Calculated properties

## D022 MoNi3 [I4/mmm]
MACE-MPA-0 (machine-learned potential) results
formation enthalpy: -0.07 eV atom⁻¹